excess chlorine atom in a-W2N, in one cell, at the most stable site, with nearby atoms W 2.54, W 2.56, W 2.63, N 2.79, N 2.82, W 3.00, W 3.13, W 3.17 Å away / r2SCAN (remark: a most stable site has a host atom moved to another place, and a lower one may have been missed; a learned potential made the glass) / lowest of the three Cl vibrational frequencies with host atoms fixed: 190 1/cm / intermediate of the three vibrational eigenfrequencies of the Cl atom in a static host: 200 1/cm / vibration frequency of the stiffest of the three chlorine modes in a static host: 273 1/cm